crystal  symmetry  method  remark  calculated bandgap [eV]
Ba3ZnO4  Pnma  HSE06  -  3.11
Cs2 Li1 Nb1 Se4  Fddd  HSE06  -  2.69
In1 Sm2 Te1  P4/mmm  r2SCAN  4f levels left out  0.00
Cd1 Mg2 O3  Immm  HSE06  -  3.32